First-principles data

non-crystalline In–Ga–Zn oxide with [In]:[Ga]:[Zn] = 10:1:1, O atom (bonded to 4 In at 2.14 to 2.29 Å), defect-free, melt-quenched sample 5 by r2SCAN (remark: such values missed their lab check; a learned potential made the glass; the sign means little, as η is near 1) -> ¹⁷O C_Q -0.97 MHz, η_Q 0.95